Simulation summary

Crystal; Space group; Case; Method; Remark; Result
MgZrO3; R3c; electrons; r²SCAN with spin–orbit coupling; -; "maximum S²σ/τ at 300 K 35 ×10¹⁰ W/(m K² s); maximum S²σ/τ at 600 K 58 ×10¹⁰ W/(m K² s); maximum S²σ/τ at 900 K 66 ×10¹⁰ W/(m K² s)"
CaO; P63/mmc; at 600 K; r²SCAN; -; "median vg of heat-carrying phonons along the direction of lowest κ 2.9 km/s; median lifetime of heat-carrying phonons along the direction of lowest thermal conductivity 6.6 ps"
Mg₄B₆O₁₂S; I4̄3m; -; r²SCAN; -; "highest linear electro-optical (Pockels) coefficient 0.04 pm/V; max. electro-optic FOM (n³r) 0.18 pm/V; max. EO figure of merit n³r/εr (εr parallel to the field) 0.02 pm/V; n 1.686"
BaCrSn₂F₈; P1̄; -; r²SCAN+U+rVV10; without LO-TO splitting; highest optical phonon frequency at Γ 502 cm^-1
TlBiSe₂; R3̄m; -; r²SCAN+rVV10; -; "one-dimensional r.m.s. amplitude of vibration of thallium atoms at 0 K 0.045 angstrom; one-dimensional r.m.s. amplitude of vibration of bismuth atoms at 0 K 0.038 angstrom; one-dimensional r.m.s. amplitude of vibration of selenium atoms at 0 K 0.045 angstrom"
InRhF₆; R3̄; -; r²SCAN; -; "position of the strongest infrared absorption band 529 cm^-1; maximum IR mode intensity 1076 km/mol; sum of IR intensities 2138 km/mol; highest polar longitudinal optical phonon frequency 624 cm^-1"
CuH; P63mc; -; r²SCAN; -; "vib. free energy (50 K) 111 meV per atom; vib. free energy (100 K) 107 meV per atom; vib. free energy (200 K) 92 meV per atom; vib. free energy (298 K) 70 meV per atom; vib. free energy (600 K) -23 meV per atom; vib. free energy (1000 K) -194 meV per atom"
MgGaVO₄; P4₁22; -; r²SCAN+U and HSE06; -; "position of the strongest infrared absorption band 446 cm^-1; maximum IR mode intensity 1482 km/mol; sum of IR intensities 5022 km/mol; highest polar longitudinal optical phonon frequency 771 cm^-1"
Ca₃Ru₂O₇; Cmc2₁; -; PBEsol+U; without LO-TO splitting; highest optical phonon frequency at Γ 693 cm^-1
WTe₂; P6̄m2; holes; HSE06 with spin–orbit coupling; -; "Seebeck coefficient S at T = 300 K and doping concentration 1e+18 cm⁻³ 459 μV/K; Seebeck coefficient S at T = 300 K and doping concentration 1e+19 cm⁻³ 266 μV/K; Seebeck coefficient S at T = 300 K and doping concentration 1e+20 cm⁻³ 95 μV/K; Seebeck coefficient S at T = 300 K and doping concentration 1e+21 cm⁻³ 24 μV/K"
Sr₂CdWO₆; P2₁/c; evaluated at temperature T = 300 K; r²SCAN; -; "phonon thermal conductivity 2.7 W m-1 K-1; lattice thermal conductivity without isotope scattering 2.7 W m-1 K-1; phonon thermal conductivity for a grain size of 100 nm 2.2 W m-1 K-1; lattice thermal diffusivity 1.1 mm²/s; volumetric heat capacity at constant volume 2.47 MJ/(m³ K); Cv-weighted anharmonic phonon linewidth as % of frequency 3.8"
TbAl₃(BO₃)₄; R32; -; r²SCAN; -; "highest linear electro-optical (Pockels) coefficient 1.43 pm/V; max. electro-optic FOM (n³r) 8.06 pm/V; max. EO figure of merit n³r/εr (εr parallel to the field) 0.83 pm/V"
monoclinic double perovskite Sr₂HoSbO₆; -; -; r²SCAN; -; highest polar longitudinal optical phonon frequency 719 cm^-1
TlCuHfSe3; Cmcm; electrons; r²SCAN with spin–orbit coupling; The undoped crystal's own electrons and holes change the coefficient by 10 μV/K or more up to 10¹⁸ per cm³ at 600 K and up to 10¹⁹ at 900 K, and the second set's often at heavier doping and lower temperature too. Those values hang on the gap, and on giving electrons and holes the same relaxation time. r2SCAN usually makes a gap too narrow. HSE06 gives these bands a gap of 1.19 eV; "Seebeck coefficient S at T = 600 K and doping concentration 1e+18 cm⁻³ -642 μV/K; Seebeck coefficient S at T = 600 K and doping concentration 1e+19 cm⁻³ -491 μV/K; Seebeck coefficient S at T = 600 K and doping concentration 1e+20 cm⁻³ -297 μV/K; Seebeck coefficient S at T = 600 K and doping concentration 1e+21 cm⁻³ -110 μV/K"
ZrV3O9; Cc; -; r²SCAN+U and HSE06; -; total (electronic + ionic) dielectric constant 14.9
Mn2AlSi; I4/mmm; -; r²SCAN; -; "vib. free energy (50 K) 46 meV per atom; vib. free energy (100 K) 44 meV per atom; vib. free energy (200 K) 33 meV per atom; vib. free energy (298 K) 13 meV per atom; vib. free energy (600 K) -89 meV per atom; vib. free energy (1000 K) -283 meV per atom"
half-Heusler HfPdSn; F-43m; holes; r²SCAN with spin–orbit coupling; The undoped crystal's own electrons and holes change the coefficient by 10 μV/K or more up to 10¹⁹ per cm³ at 600 K and up to 10²⁰ at 900 K, and the second set's often at heavier doping and lower temperature too. Those values, of which some even have their sign reversed, hang on the gap, and on giving electrons and holes the same relaxation time. HSE06 gives these bands a gap of 0.57 eV; "Seebeck coefficient S at T = 600 K and doping concentration 1e+18 cm⁻³ 96 μV/K; Seebeck coefficient S at T = 600 K and doping concentration 1e+19 cm⁻³ 424 μV/K; Seebeck coefficient S at T = 600 K and doping concentration 1e+20 cm⁻³ 270 μV/K; Seebeck coefficient S at T = 600 K and doping concentration 1e+21 cm⁻³ 98 μV/K"
MgZnO₂; P3m1; holes; r²SCAN with spin–orbit coupling; -; "Seebeck coefficient S at T = 900 K and doping concentration 1e+18 cm⁻³ 805 μV/K; Seebeck coefficient S at T = 900 K and doping concentration 1e+19 cm⁻³ 607 μV/K; Seebeck coefficient S at T = 900 K and doping concentration 1e+20 cm⁻³ 409 μV/K; Seebeck coefficient S at T = 900 K and doping concentration 1e+21 cm⁻³ 213 μV/K"
antiperovskite Sc₃AlC; Pm3̄m; -; r²SCAN; -; "one-dimensional r.m.s. amplitude of vibration of scandium atoms at 298 K 0.074 angstrom; one-dimensional r.m.s. amplitude of vibration of aluminum atoms at 298 K 0.083 angstrom; one-dimensional r.m.s. amplitude of vibration of carbon atoms at 298 K 0.067 angstrom"
NaSH; P2₁/m; -; r²SCAN; -; "Na-projected mean phonon frequency 135 cm^-1; H-projected mean phonon frequency 1132 cm^-1; S-projected mean phonon frequency 163 cm^-1"
Y₃NbO₇; C222₁; evaluated at temperature T = 300 K; r²SCAN; -; "phonon thermal conductivity 2.3 W m-1 K-1; lattice thermal conductivity without isotope scattering 2.3 W m-1 K-1; phonon thermal conductivity for a grain size of 100 nm 1.9 W m-1 K-1; lattice thermal diffusivity 0.92 mm²/s; volumetric heat capacity at constant volume 2.46 MJ/(m³ K); Cv-weighted anharmonic phonon linewidth as % of frequency 4.6"
Ba₃SeS₂; P3̄m1; -; r²SCAN+rVV10 and r²SCAN; -; "position of the strongest infrared absorption band 154 cm^-1; maximum IR mode intensity 961 km/mol; sum of IR intensities 1878 km/mol; highest polar longitudinal optical phonon frequency 247 cm^-1"
CaMg₂SbAs; P3m1; conduction electrons; HSE06 with spin–orbit coupling; -; "Seebeck coefficient S at T = 600 K and doping concentration 1e+18 cm⁻³ -624 μV/K; Seebeck coefficient S at T = 600 K and doping concentration 1e+19 cm⁻³ -427 μV/K; Seebeck coefficient S at T = 600 K and doping concentration 1e+20 cm⁻³ -234 μV/K; Seebeck coefficient S at T = 600 K and doping concentration 1e+21 cm⁻³ -75 μV/K"
CoSiF6; R-3; -; r²SCAN+U; -; "root-mean-square displacement of cobalt along the c axis at 298 K 0.083 angstrom; square root of the mean-square displacement (MSD) of Co along an axis normal to c at 298 K 0.081 angstrom; root-mean-square displacement of silicon along the c axis at 298 K 0.072 angstrom; square root of the mean-square displacement (MSD) of Si along an axis normal to c at 298 K 0.077 angstrom; root-mean-square displacement of fluorine along the c axis at 298 K 0.104 angstrom; square root of the mean-square displacement (MSD) of F along an axis normal to c at 298 K 0.103 angstrom"